Within r2SCAN-L, orthorhombic K$_{2}$SrCdP$_{2}$ (Pmc2$_{1}$, #26) is found to have a change of ¹¹³Cd's shielding with volume of 10.45 ppm per % and a largest span of ¹¹³Cd's shielding of 414 ppm.